Computed values

## amorphous SiO2 with 4.1 F per nm², etch step (*O)SiF3 + CF3(g) → *O• + SiF3(CF3)(g) (CF3• breaking the last Si-O back bond, from the Si side; once the site has reacted with 2 HF), at a site where one Si atom starts bonded to F at 1.56, F at 1.57, F at 1.57, O at 1.60 Å, 1.45 nm² cell
r2SCAN+rVV10 results
remark: one patch of a glass that a learned potential made; one site of one small amorphous model; the surface is metastable, as it has a lower form
Bader charge of the reacting O at the TS: -1.54 e
Bader charge of the reacting Si at the TS: 3.31 e
Bader charge of the reacting C at the TS: 1.40 e